| crystal | symmetry | method | Eb (hydrogenic acceptor) [meV] | acceptor Bohr radius [Å] | effective static dielectric constant seen by a point charge |
|---|---|---|---|---|---|
| orthorhombic CsRbSn2I6 | Pmn21 | r2SCAN+rVV10 | 0.8 | 157.7 | 61.8 |